Q: What does DFT (PBE) give for a sheet of HfS2 (on the lattice of PtS2)?
A: The CBM depth below vacuum is 5.19 eV.

Task: estimate the r2SCAN meta-GGA result for a sheet of PtSe2.
Answer: CBM depth below vacuum 4.39 eV

Task: estimate the HSE06@PBE result for a 2D slab of BiSnSbTe$_4$ (remark: doubtful).
Answer: CBM depth below vacuum 4.05 eV

Task: estimate the HSE06@PBE result for a 2D slab of ordered SnSe$_{0.25}$S$_{1.75}$ (remark: doubtful).
Answer: CBM depth below vacuum 4.86 eV

Task: estimate the DFT (PBE) result for a 2D slab of Ge$_2$BiSb$_3$Te$_8$ (in-plane strain: +2.25%, biaxial) (remark: doubtful).
Answer: CBM depth below vacuum 4.61 eV

Task: estimate the r2SCAN meta-GGA result for a 2D slab of NiCoO$_4$.
Answer: CBM depth below vacuum 7.91 eV

Task: estimate the DFT (PBE) result for a 2D slab of BiKCl$_4$.
Answer: CBM depth below vacuum 4.67 eV

Task: estimate the DFT (PBEsol) result for a 2D slab of CrCoCl$_6$ (uniaxial ε = +1% along the shortest lattice translation).
Answer: CBM depth below vacuum 5.36 eV